Mo2C, (11-20)-oriented film, t ≈ 10 Å, outermost Mo atoms replaced with Ti | HSE06 | theoretical energy band gap 0.00 eV
YSc5InN7 [No. 160], Mn_Sc defect (site 2 of 5), 1/15 substitution | r2SCAN | substitution energy 3.96 eV
Ru3Sn7 [No. 229], In_Sn defect (7-fold site), 1/28 substitution | PBEsol | theoretical energy gap between occupied and unoccupied states 0.000 eV
Cu4GaGe [No. 74], Pt_Cu defect (next to 7 Cu, 4 Ga and 1 Ge), 12.5% Pt doping | r2SCAN (remark: doubtful: the cells may differ in a second way, such as a distortion that only some of them made, so their differences needn't come from the stated change) | lattice constant a 4.206 Å | unit cell dimension b 15.98 Å | c lattice constant 4.766 Å | average distance from the dopant site to its 12 nearest neighbors 2.654 Å | atomic volume change ΔΩ/Ω_0 3.728 %
RhGe [No. 62], (001) slab, 12.9-Å-thick slab | PBEsol | density of states within about 0.2 eV of the Fermi energy 0.459 states/eV per atom
ZrAuCu [No. 187] | PBEsol | softest optical mode frequency at q = 0 (negative if unstable) 92.34 1/cm
NbPdSi [No. 62], (010) slab, 9.4-Å-thick slab | optB88-vdW (remark: doubtful: it includes the strain energy of another functional's geometry) | γ_surf 2.42 J/m^2
Sc2AsPO6 [No. 160] | LDA | K_0 99 GPa
CuNi3Al6 [Amm2] | HSE06 | enthalpy of formation -0.46 eV/atom
MnFe4Ni [No. 38], (010) slab, 8.5-Å-thick slab | r2SCAN | magnetization M 2.71 Bohr magnetons per atom
MgNbCo2, (110)-oriented film, approximately 11 Å thick | PBEsol | density of states within about 0.2 eV of the Fermi energy 0.765 states/eV per atom | largest local magnetic moment (spin contribution) 0.001 μ_B
Mn6Co5Ga [Cmmm], (010) surface, 6.0 Å film | PBEsol | electron work function 4.76 eV
BaAlSiF [No. 129], (100) slab, 4.2-Å-thick slab | PBEsol | conduction band minimum below the vacuum level 3.32 eV
SrSiO3 [Pna21], Sb substituting for Si, 1 in 8 | HSE06 | substitution energy 6.84 eV
Sr2CaAu [No. 62], (010) slab, 10.3-Å-thick slab | HSE12s (remark: doubtful: it includes the strain energy of another functional's geometry) | γ_surf 0.41 J/m^2
SrAgTaS4 [P21/m], (100) surface, 11.8 Å film | r2SCAN | nearest-neighbor distance averaged over all atoms 2.411 Å | film thickness (nucleus to nucleus) 12.02 Å | shortest interatomic distance d_min 2.183 Å